| Compound | Space group | Functional | Conduction-band effective mass [m₀] |
|---|---|---|---|
| Na₂CdZnF₆ | Fm3̄m | DFT (r2SCAN) | 0.49 |
| ScSbTe₃ | Cmc2₁ | DFT-LDA | 0.28 |